Computed values

compound & symmetry & theory & remark & heat of formation [eV atom⁻¹] & experiment \\
\hline
Sc2NiGaO6 & R3 & optB88-vdW & doubtful: it includes the strain energy of another functional's geometry & -2.67 & - \\
Hf2Ti2C3 & C2/m & SOGGA & - & -0.90 & - \\
Au-Sn compound Au$_3$Sn & Fm-3m & DFT-PBEsol & - & -0.04 & - \\
Sr-Ni-Zn-Ga compound Sr$_2$Ni$_3$ZnGa$_4$ & P-4m2 & WC & doubtful: it includes the strain energy of another functional's geometry & -0.37 & - \\
Ti-Ni-Rh compound Ti$_2$Ni$_3$Rh$_3$ & R-3m & rMS-RPBEl & doubtful: it includes the strain energy of another functional's geometry & -0.56 & - \\
Cr-Rh-Pt-Pd compound CrRhPtPd & P4mm & DFT-HSE06 & doubtful: it includes the strain energy of another functional's geometry & -0.25 & - \\
molybdenum mononitride & Pnma & SevenNet-0 (machine-learned potential) & - & -0.48 & MoN (phase not stated): formation enthalpy = -70 kJ/mol, or -0.363 eV/atom \\
La$_2$PBr$_2$ & P-3m1 & RPA@r²SCAN & - & -2.03 & - \\
Mg-Cu compound Mg$_2$Cu & Fm-3m & PET-OMat-S (machine-learned potential) & - & 0.05 & Mg2Cu (Fddd): formation enthalpy = -6.95 kcal/mol (298 K) \\
Cr-Fe-Ir compound CrFeIr$_2$ & Pmmm & TM & doubtful: it relaxed to a cell whose proportions differ from the given one's by over 8% & -0.12 & - \\
ScAgZn6 & P4/mmm & SevenNet-0 (machine-learned potential) & doubtful: it relaxed to a cell whose proportions differ from the given one's by over 8% & -0.19 & - \\
bismuth nickel oxide & R-3c & DFT-PBEsol & - & -1.05 & - \\
TiMo$_3$Se$_2$Te$_6$ & P3m1 & N12 & doubtful: it includes the strain energy of another functional's geometry & -0.50 & - \\
Co-Ni-Sn compound Co$_3$Ni$_3$Sn$_2$ & R3m & PET-OMat-S (machine-learned potential) & - & 0.01 & - \\
Hf-Mn-Rh-Cu compound HfMnRhCu & P-42m & PET-OMat-S (machine-learned potential) & - & -0.28 & - \\
PtPd3Ge4 & Pm & SOGGA11 & doubtful: it includes the strain energy of another functional's geometry & -0.56 & - \\
Mn-Fe compound MnFe$_{15}$ & Pm-3m & LAK & doubtful: it includes the strain energy of another functional's geometry & 0.05 & - \\
Y-Pd-Cd compound Y$_3$Pd$_2$Cd & P4/mmm & SevenNet-0 (machine-learned potential) & - & -0.71 & - \\
Ti-Ta-Mo compound TiTaMo$_5$ & Fmm2 & MACE-MPA-0 (machine-learned potential) & - & -0.06 & - \\
monoclinic NbTi2SiGe5 & C2 & rev-vdW-DF2 & doubtful: it includes the strain energy of another functional's geometry & -0.36 & - \\
Sc-Zr-Hg compound Sc$_4$ZrHg & P4/mmm & r²SCAN+SOC & - & -0.17 & - \\
ScCuOTe & R-3m & DFT-PBEsol & - & -1.64 & - \\
Sb$_3$AsS$_6$ & P2$_1$/m & rev-vdW-DF2 & - & -0.30 & - \\
potassium gold sulfide KAu$_3$S$_2$ & R-3m & MACE-MPA-0 (machine-learned potential) & - & -0.17 & - \\